VASP (PBEsol with hybrid band edges) run on 4H-SiC, doped with 10^20.2 cm⁻³ Al, grown at 1800 °C with anion share 0.8 finished: log10 p (cm^-3) = 17.50, supersaturation expressed as a chemical potential difference = 0.281 eV